Calculated properties

[RPA@r²SCAN] monoclinic ordered CaAuAs₀.₅P₀.₅ [Cm]: mixing energy relative to CaAuAs and CaAuP in the P6̄m2 structure = 4.986 meV per atom